compound; symmetry; theory; result
HfNi7; Fm-3m; r2SCAN meta-GGA; "mean Bader basin volume (Hf) 11.6 Å³; mean Bader basin volume (Ni) 11.6 Å³"
NiTiSnS3; P21/m; r2SCAN meta-GGA; "mean Bader basin volume (Ni) 11.1 Å³; mean Bader basin volume (Ti) 9.0 Å³; mean Bader basin volume (Sn) 23.6 Å³; mean Bader basin volume (S) 23.4 Å³"
CuF3; P6322; r2SCAN meta-GGA; "mean Bader basin volume (Cu) 7.0 Å³; mean Bader basin volume (F) 11.6 Å³"
LaNiAs; P-6m2; r2SCAN meta-GGA; "mean Bader basin volume (La) 21.5 Å³; mean Bader basin volume (Ni) 16.5 Å³; mean Bader basin volume (As) 23.7 Å³"
Pd8In2P; P4/mmm; r2SCAN meta-GGA; "mean Bader basin volume (Pd) 16.3 Å³; mean Bader basin volume (In) 14.7 Å³; mean Bader basin volume (P) 12.5 Å³"
RbHg2InI4; P1; r2SCAN+rVV10; "mean Bader basin volume (Rb) 30.4 Å³; mean Bader basin volume (Hg) 41.9 Å³; mean Bader basin volume (In) 21.0 Å³; mean Bader basin volume (I) 49.7 Å³"
RuPtAl2; Fm-3m; r2SCAN meta-GGA; "mean Bader basin volume (Ru) 20.7 Å³; mean Bader basin volume (Pt) 24.3 Å³; mean Bader basin volume (Al) 4.6 Å³"
Ta3W; R-3m; r2SCAN meta-GGA; "mean Bader basin volume (Ta) 16.6 Å³; mean Bader basin volume (W) 19.7 Å³"